Computed values

According to HSE06, anti-CdI2-type Ti2O has a calculated band gap of 0.00 eV. At the r2SCAN level, Ru3Ba2O8 (C2/m) shows a formation energy of -1.77 eV/atom.